First-principles data

According to DFT-PBE, rock-salt NiO has a lattice constant a of 4.215 Å, a density of 6.625 g/cm³, a mean distance to the nearest neighbour of 2.107 Å and a mean distance from Ni to its 6 nearest neighbours of 2.107 Å. In experiments on NiO (Fm-3m), a = 4.17 Å (rock salt) and the density is 6.8 g/cm³ (theoretical density).